Computed values

Q: What does PBE+D3(BJ) give for a sheet of SSe$_{3}$SnZr (space group Cm, #8) (1 layer)?
A: The average nearest-neighbor distance ⟨d$_{NN}$⟩ is 2.621 Å, the z$_{max}$ − z$_{min}$ of the atomic positions is 3.289 Å, the unit cell dimension a is 3.700 Å and the b is 6.642 Å.

Task: estimate the rev-vdW-DF2 result for a sheet of AsB (space group P6$_{3}$/mmc, #194) (2 layers).
Answer: average nearest-neighbor distance ⟨d$_{NN}$⟩ 1.958 Å, z$_{max}$ − z$_{min}$ of the atomic positions 3.712 Å and average interlayer distance d 3.699 Å

Task: estimate the DFT (PBEsol) result for the α-Sc(0001) surface (20.3 Å film).
Answer: average nearest-neighbor distance ⟨d$_{NN}$⟩ 3.137 Å, height difference between the highest and lowest nuclei in the film 17.66 Å and shortest interatomic distance d$_{min}$ 3.109 Å

Task: estimate the DFT (PBE) result for the (110) surface of FeCo3B2 (space group Fmm2) (5.5 Å film).
Answer: average nearest-neighbor distance ⟨d$_{NN}$⟩ 2.040 Å, height difference between the highest and lowest nuclei in the film 4.494 Å and shortest interatomic distance d$_{min}$ 1.965 Å

Q: What does DFT (PBE) give for the (100) surface of In-Bi compound InBi (space group P4/nmm, #129) (7.4 Å film)?
A: The average nearest-neighbor distance ⟨d$_{NN}$⟩ is 3.236 Å, the height difference between the highest and lowest nuclei in the film is 4.913 Å and the shortest interatomic distance d$_{min}$ is 3.169 Å.

Task: estimate the DFT (PBEsol) result for the (110) surface of TaC (space group F-43m) (6.8 Å film).
Answer: average nearest-neighbor distance ⟨d$_{NN}$⟩ 2.023 Å, height difference between the highest and lowest nuclei in the film 5.168 Å and shortest interatomic distance d$_{min}$ 2.005 Å

Task: estimate the DFT (PBE) result for the ordered PtGe$_{0.5}$Si$_{0.5}$(010) surface (space group P2$_{1}$/m, #11) (3.7 Å film).
Answer: average nearest-neighbor distance ⟨d$_{NN}$⟩ 2.462 Å, height difference between the highest and lowest nuclei in the film 3.011 Å and shortest interatomic distance d$_{min}$ 2.427 Å

Task: estimate the r2SCAN meta-GGA result for the (010) surface of Sr3As4 (space group Fdd2) (13.3 Å film).
Answer: average nearest-neighbor distance ⟨d$_{NN}$⟩ 2.770 Å, height difference between the highest and lowest nuclei in the film 11.83 Å and shortest interatomic distance d$_{min}$ 2.469 Å

Q: What does DFT (PBEsol) give for the CCr$_{3}$N$_{3}$Ta(11$\bar{2}$0) surface (space group P3m1, #156) (4.1 Å film) (remark: doubtful)?
A: The average nearest-neighbor distance ⟨d$_{NN}$⟩ is 1.920 Å, the height difference between the highest and lowest nuclei in the film is 2.888 Å and the shortest interatomic distance d$_{min}$ is 1.840 Å.

Q: What does PBE+D3(BJ) give for a sheet of CdI2-type I$_{2}$Mg (space group P$\bar{3}$m1, #164) (3 layers)?
A: The average nearest-neighbor distance ⟨d$_{NN}$⟩ is 2.914 Å, the z$_{max}$ − z$_{min}$ of the atomic positions is 17.04 Å and the average interlayer distance d is 6.840 Å.

Q: What does DFT (PBE) give for the (001) surface of titanium niobium nitride Ti$_{2}$NbN$_{3}$ (space group I4/mmm, #139) (19.4 Å film)?
A: The average nearest-neighbor distance ⟨d$_{NN}$⟩ is 2.105 Å, the height difference between the highest and lowest nuclei in the film is 17.41 Å and the shortest interatomic distance d$_{min}$ is 2.043 Å.

Task: estimate the DFT (PBEsol) result for the hexagonal close-packed Y(10$\bar{1}$0) surface (6.2 Å film).
Answer: average nearest-neighbor distance ⟨d$_{NN}$⟩ 3.345 Å, height difference between the highest and lowest nuclei in the film 3.997 Å and shortest interatomic distance d$_{min}$ 3.299 Å